Ag2TiSe3 (silver titanium selenide) (Imm2, orthorhombic)
functional: PBEsol
remark: without LO-TO splitting
highest phonon wavenumber at q = 0 (without LO–TO splitting): 334 cm^-1

Sn2Ge4SiC (Fmm2)
functional: WC
remark: doubtful: the cell and its end members may not have kept one structure
enthalpy of mixing ΔH_mix from the Pmm2 end members SnGe2C and SnGe2Si: -14.01 meV per atom